MoSiO4 (Cmmm, #65) | GGA-PBEsol | formation enthalpy: -2.35 eV atom⁻¹